According to transition-state theory on ωB97M-V//r2SCAN+rVV10, the reaction O-Mn(iPr-amd)* + H2O + H2O → O-Mn(OH)* + HiPr-amd + H2O (co-reactant's ligand exchange; following O-H* + Mn(iPr-amd)2 → O-Mn(iPr-amd)* + HiPr-amd; the grafted Mn is bonded to one O and one OH of the surface; iPr-amd = N,N'-diisopropylacetamidinato) on hydroxylated α-cristobalite SiO₂(101) with 4.9 single silanols per nm² (A = 1.63 nm² per surface cell) (remark: r2SCAN+rVV10 missed its lab check on barriers; a barrierless path may exist; a lower path may exist; the products lie above the transition state) has a common logarithm of the rate constant in s⁻¹ for the adsorbed reactant to cross the barrier at 100 °C of 4.0, a common logarithm of the rate constant in s⁻¹ for the adsorbed reactant to cross the barrier at 200 °C of 5.6, a common logarithm of the rate constant in s⁻¹ for the adsorbed reactant to cross the barrier at 300 °C of 6.6 and a common logarithm of the rate constant in s⁻¹ for the adsorbed reactant to cross the barrier at 400 °C of 7.3.